Calculated properties

According to HISS+SOC, pyrochlore calcium pyrotantalate has a theoretical direct gap Eg,dir of 4.490 eV.
At the PBE0 level, SrAg2Te2 (I4/mmm) shows a theoretical band-gap energy of 1.96 eV.
At the hybrid DFT (HSE06) level, Heusler TiCu2Al (+1.6% equibiaxial strain in (001), other strain components zero) shows a min. optical phonon freq. at Γ (imag. as negative) of 136.7 cm-1.
According to DFT (PBEsol), BaCa2P2 (P-3m1) ([11-20] axis strained uniaxially by +3%) has a total (electronic + ionic) dielectric constant of 16.4.